Simulation summary

1. GaCuK₂H₆ (Fm3̄m, #225), 3 GPa: PET-OMAD-S (machine-learned potential) atomic volume 10.0 Å^3/atom
2. AlBN₂ (P6̄m2, #187): rVV10 atomic volume 11.9 Å^3/atom